| Formula | Symmetry | Case | Method | a-axis length [Å] | c-axis lattice parameter [Å] | Average distance from the dopant site to its 10 nearest neighbors [Å] | Relative change in volume per atom [%] |
|---|---|---|---|---|---|---|---|
| NbGe2 | P3212 | Ag_{Ge} center, 1 in 18 | r²SCAN | 4.986 | 6.818 | 2.822 | 0.797 |